First-principles data

amorphous Al2O3 with 7.2 OH per nm², reaction SiH4 → SiH3* + H*, 1.11 nm² cell by rev-vdW-DF2//r2SCAN+rVV10 (remark: not checked against measurements; one patch of a glass that a learned potential made; the slab has a lower form) -> reaction energy from the separated reactants to the adsorbed products, with the surface annealed 0.28 eV
clean GaAs(001)-c(4×4)α, neutral P atom on As's site, 1.28 nm² cell by HSE06-D3(BJ)//r2SCAN+rVV10 (remark: r2SCAN+rVV10 missed its lab check) -> segregation energy from the eighth atomic layer to the top atomic layer (negative if favourable) 0.30 eV, segregation energy from the eighth atomic layer to the second atomic layer (a fourfold site) (negative if favourable) 0.03 eV, segregation energy from the eighth atomic layer to the second atomic layer (a fourfold site next to two anions) (negative if favourable) 0.10 eV, segregation energy from the eighth atomic layer to the second atomic layer (a threefold site) (negative if favourable) 0.21 eV, segregation energy from the eighth atomic layer to the second atomic layer (a threefold site next to one anion) (negative if favourable) 0.22 eV, segregation energy from the eighth atomic layer to the fourth atomic layer (negative if favourable) -0.06 eV
AlN(10-10), with one NH2 on each top Al and one H on each top N, band of the symmetric N-H stretch of weakly hydrogen-bonded NH2 bonded to Al (6 modes per cell), 0.9 nm² cell by GGA-PBEsol (remark: not checked against measurements) -> integrated IR absorption intensity per cell, polarised along the surface normal 0.9 km/mol
the gas-phase protolysis BBr3 + HCl → BBr2Cl + HBr by ωB97X-D3(BJ) -> ΔSr(T = 298 K, P = 1 bar) 9.6 J/(mol K), ΣZPE(products) − ΣZPE(reactants) -0.3 kJ/mol
benzene adsorbed on Si(100)-(2×1), with one OH and one H on each dimer, and every OH on the same side of the row, coverage 0.85 per nm², intact by r2SCAN+rVV10 -> nearest nonbonded approach of adsorbate C to surface H 2.26 Å
isolated neutral Ru–Cs atom pair, pair energy minus the sum of the isolated-atom energies, lowest state found by scalar-relativistic Hartree-Fock (remark: not checked against measurements) -> two-body interaction energy at 0.8 Å separation 681.2 eV, two-body interaction energy at 0.9 Å separation 436.1 eV, two-body interaction energy at 1 Å separation 284.1 eV, two-body interaction energy at 1.1 Å separation 183.9 eV, two-body interaction energy at 1.2 Å separation 120.3 eV, two-body interaction energy at 1.3 Å separation 79.63 eV
clean RuAl(110) surface, F atom (bonded to Al and Ru of the surface) of reacted SF4 (split into FS (on Ru), F (on Al) and 2 × F (on Al and Ru)), adsorption density 1.00 nm⁻² by r2SCAN on r2SCAN+rVV10 geometries (remark: other products may be lower) -> Bader effective charge of fluorine in the ground state -0.82 e, final-state Bader charge of F, including the core-hole charge -0.10 e, Bader electrons gained by the adsorbate upon core-hole creation (overestimates the charge transfer) 0.40
clean TiN(100) surface, reaction RuO4 → RuO3* + O* at a full inhibitor layer of 1,2,4-triazole (bound by triazole → C2H2N3* + ½ H2; 5.6 per nm²), 1.78 nm² supercell, gas pressure 10 Pa by transition-state theory on optB88-vdW//r2SCAN+rVV10 (remark: not checked against measurements; from a constrained structure, not a true saddle; the top may be a constrained point on the way into the layer; with estimated vibrations) -> Arrhenius activation energy Ea with the adsorbed state as initial state, T = 250 °C 1.50 eV, log10 of the rate constant from the adsorbed state in s⁻¹ at 250 °C -2.4, log10 of the back-reaction rate constant in s⁻¹ at 250 °C -7.9, log10 of the reaction probability per impingement at T = 250 °C -13.7
AlN (wurtzite), Zn content 6.25% and Mo content 2.08% of cation sites, zero stress, one Al44Zn3MoN48 special quasirandom structure (SQS) by DFT-LDA (remark: the same calculation in r2SCAN+rVV10 missed its lab check) -> kt^2 8.4 %
hexagonal Ru (ruthenium) (P6_3/mmc), cleavage along the (10-11) plane, cleaved between atomic layers spaced 1.71 Å apart by r²SCAN -> rigid-body separation energy E_sep at a crack opening of 1.05 Å 3.867 J m-2, rigid-body separation energy E_sep at a crack opening of 1.4 Å 4.857 J m-2, rigid-body separation energy E_sep at a crack opening of 1.9 Å 5.714 J m-2, rigid-body separation energy E_sep at a crack opening of 2.6 Å 6.265 J m-2, rigid-body separation energy E_sep at a crack opening of 3.6 Å 6.510 J m-2, unrelaxed W_sep at large separation 6.578 J m-2
gas-phase dissociation RuMe(CO)⁺ → RuMe + CO⁺ by ωB97M-V//ωB97X-D3(BJ) (remark: not checked against measurements) -> energy change on dissociation at 0 K 8.66 eV
isolated neutral Ga–I atom pair, pair energy minus the sum of the isolated-atom energies, lowest state found by scalar-relativistic PBE0 (remark: not checked against measurements) -> two-body interaction energy at 2.2 Å separation -2.833 eV
low-density amorphous InGaZnO4 (5.24 g/cm³), O atom (bonded to 2 In and 1 Zn; to 3 In and 1 Zn without the defect; 2.58 Å from the defect) at an O vacancy (charge +2; the missing O was bonded to 2 In and 2 Zn; nearest metals Zn at 2.3 Å, In at 2.5 Å, Zn at 3.1 Å, Ga at 3.3 Å and In at 3.3 Å) by r²SCAN (remark: not checked against measurements; a learned potential made the glass; without the cell's charged background, about 0.2 eV higher per unit of positive charge; with the core hole its sign may differ) -> initial-state contribution to the O 1s binding energy shift from the average over O atoms in the defect-free film 0.24 eV, initial-state oxygen 1s core-electron binding energy minus that of the same atom without the defect 0.24 eV
bcc-Mo Σ11[1-10](332) STGB with Ta impurities, solute coverage of 1.07 nm⁻² by r²SCAN (remark: this method missed its lab check) -> minimum segregation energy over all sites, relative to the most stable bulk Mo site (negative if bound) -0.11 eV
freestanding (11-20)-oriented film of wurtzite ZnO (P63mc, 10 cation layers thick), H2O uptake: 1 per 29 Å² per face by PBEsol on r2SCAN+rVV10 geometries (remark: not checked against measurements; sensitive to the arrangement of H) -> magnitude of the vacuum potential step across the slab 0.00 eV
O vacancy next to 2 substitutional N on 2 neighboring O sites, near the interface of amorphous Al2O3 on amorphous InGaZnO4, within non-crystalline InGaZnO4, 0.7 Å from interface no. 2 by HSE (remark: one site in one model; a metastable level; the glass itself may hold the carrier; includes a wider rearrangement of the stack; an unsure charge correction; this method missed its lab check) -> defect level (+4/+3) above EV of a-InGaZnO4 2.24 eV
one substitutional fluorine atom on the molybdenum sublattice 2.3 Å beneath the Mo/Si-terminated (110) facet of tetragonal-phase MoSi2, F displaced from the lattice site after relaxation by BEEF-vdW on rescaled rev-vdW-DF2 geometries (remark: the same calculation in rev-vdW-DF2 missed its lab check on pure metals) -> F_Mo defect formation energy with chemical potentials fixed by gas-phase HF minus ½ H2 for F and the elemental solid for Mo 4.33 eV, segregation energy ΔE_seg referenced to a like site 4.6 Å beneath the surface (negative values favour this site) -0.39 eV
ion-pair production in the gas phase (e + IrF2(NH2) → IrF(NH2)⁺ + F⁻ + e) by B2GP-PLYP-D3(BJ)//ωB97X-D3(BJ) (remark: not checked against measurements; spin-contaminated) -> thermochemical onset at 0 K 9.79 eV
fluorosilicate glass (SiOF) with 7% F (modelled as Si36F8O68), one NH3 molecule, at one cell's bottleneck, in a ring of 8 Si and 8 O atoms, centred 2.28 Å from the nearest atom of the undisturbed glass, closest contact H to O 2.07 Å by rev-vdW-DF2 on r2SCAN+rVV10 geometries (remark: not checked against measurements; the glass is a bond-switching model) -> Ea for permeation (highest transition state on the easiest route through the glass vs. the free gas) 0.20 eV, overall diffusion barrier along the optimal minimum-energy path (MEP) through the glass, referenced to the lowest-energy site 0.83 eV
Si2ON2 (Cmc21), interstitial Cu by HSE -> closest copper–nitrogen distance, charge state +1 2.17 Å, closest copper–oxygen distance, charge state -1 2.13 Å
MeCp-precovered Ir(111) (1.9 ligands/nm²) with adsorbed CH3, in-plane cell area 1.61 nm² by RPBE//rev-vdW-DF2 (remark: the same calculation in rev-vdW-DF2 missed its lab check on clean surfaces; the clean surface's cell may differ in width) -> change in adsorption energy relative to the clean surface (positive = weaker binding) 0.10 eV
In interstitial in a-Al2O3, defect charge +1, ensemble average over cells by r²SCAN (remark: a learned potential made the glass) -> Q_Bader(In) at the saddle point of the migration path 0.75 e, M_tot at the migration TS 0 Bohr magnetons, nearest-neighbour distance of In at the migration saddle point 2.13 Å, deformation energy of the glass at the diffusion transition state 3.64 eV
zinc-blende SiGe, silicon-site rhodium, ordered alloy, lowest-energy configuration for each charge state by r²SCAN (remark: the same atoms are lower as another defect; the spin is unsure; not checked against measurements) -> relaxation volume in charge state -1 with the Fermi level at the valence band maximum -1.8 Å3, V_rel (q = -1, EF = CBM) 1.0 Å3, min. slope of formation energy vs. (001) biaxial tensile strain across orientational variants of the defect, q = -1, EF = VBM -67 meV/%, upper bound over defect orientations of the formation energy change per unit tensile biaxial strain in the (001) plane, charge -1, Fermi level at VBM 53 meV/%, minimum ∂E_form/∂ε over orientations, uniaxial tension along [110] with lateral relaxation, charge state -1, Fermi level at Ev -120 meV/%, maximum strain derivative of the defect formation energy over orientations, uniaxial tension along [110], charge state -1, Fermi level at the VBM 55 meV/%
an isolated pair of neutral B and C atoms, lowest electronic state found, spin-unrestricted by scalar-relativistic Hartree-Fock (remark: unlike r2SCAN's) -> net number of unpaired electrons at 0.9 Å 3